Calculated properties

bare Cu(111) versus amorphous TiO2 with 4.1 OH per nm², initial uptake of HfCl4 after the inhibitor (dimethylamino)trimethylsilane (100 Pa; a full layer wherever it stays), precursor at 10 Pa / transition-state theory on rev-vdW-DF2//r²SCAN+rVV10 (no better than guessing on published processes) (remark: this method missed its lab check on sticking probabilities; first steps on ideal surfaces, not a film's selectivity; one patch of a glass that a learned potential made; the limits are for a further step that takes 1 s or no time; this approach missed its lab check on selectivity; uptake on TiO2 is rough) / lower limit of log10 of the uptake-rate ratio Cu(111)/TiO<sub>2</sub> at 150 °C -0.4 / lower limit of log10 of the uptake-rate ratio Cu(111)/TiO<sub>2</sub> at 250 °C -2.5 / lower limit of log10 of the uptake-rate ratio Cu(111)/TiO<sub>2</sub> at 350 °C -4.0 / upper end of the range of log10(rate on Cu(111) / rate on TiO<sub>2</sub>) for uptake at 150 °C 8.4 / upper end of the range of log10(rate on Cu(111) / rate on TiO<sub>2</sub>) for uptake at 250 °C 7.7 / upper end of the range of log10(rate on Cu(111) / rate on TiO<sub>2</sub>) for uptake at 350 °C 7.0